DFT results

Be2BiI(11-20) slab (P3m1, #156), 8.2 Å thick; DFT-PBEsol (remark: doubtful: the cells may differ in a second way, such as a distortion that only some of them made, so their differences needn't come from the stated change); avg. NN distance rNN 2.376 Å; slab thickness between the outermost nuclei 7.111 Å; smallest interatomic separation 2.268 Å
TaNbRu2(110) slab (P4/mmm, #123), 4.3 Å thick; DFT-PBE; avg. NN distance rNN 2.621 Å; slab thickness between the outermost nuclei 2.152 Å; smallest interatomic separation 2.612 Å
MoSTe (Cm), sheet, 2 layers; PBE+D3(BJ); avg. NN distance rNN 2.501 Å; height difference Δz between the highest and lowest atoms 10.40 Å; average interlayer distance d 6.685 Å
4H hexagonal Ag(0001) slab, 12.1 Å thick; DFT-PBE; avg. NN distance rNN 2.917 Å; slab thickness between the outermost nuclei 9.647 Å; smallest interatomic separation 2.917 Å
RuNiSi4(100) slab (C2/m, #12), 18.8 Å thick; DFT-PBE; avg. NN distance rNN 2.341 Å; slab thickness between the outermost nuclei 17.07 Å; smallest interatomic separation 2.293 Å
CuNiTe2(10-10) slab (P-3m1, #164), 7.2 Å thick; DFT-PBE; avg. NN distance rNN 2.589 Å; slab thickness between the outermost nuclei 5.843 Å; smallest interatomic separation 2.541 Å
HfO2 (Pbca), (001) surface, 15.1 Å film; DFT-PBEsol; avg. NN distance rNN 2.064 Å; slab thickness between the outermost nuclei 14.38 Å; smallest interatomic separation 1.966 Å
MnFeB2(100) slab (Pmn2_1, #31), 7.4 Å thick; DFT-PBEsol; avg. NN distance rNN 1.923 Å; slab thickness between the outermost nuclei 5.913 Å; smallest interatomic separation 1.754 Å
GaAlP2 (R3m), (11-20) surface, 5.8 Å film; DFT-PBE; avg. NN distance rNN 2.357 Å; slab thickness between the outermost nuclei 4.306 Å; smallest interatomic separation 2.338 Å
CoNiGeSi(010) slab (Pmc2_1, #26), 11.6 Å thick; DFT-PBEsol; avg. NN distance rNN 2.262 Å; slab thickness between the outermost nuclei 10.32 Å; smallest interatomic separation 2.216 Å
TiCuAl (P3m1), (11-20) surface, 4.2 Å film; DFT-PBE; avg. NN distance rNN 2.558 Å; slab thickness between the outermost nuclei 2.845 Å; smallest interatomic separation 2.427 Å
HgTe (F-43m), (110) surface, 4.6 Å film; DFT-PBEsol; avg. NN distance rNN 2.743 Å; slab thickness between the outermost nuclei 2.816 Å; smallest interatomic separation 2.743 Å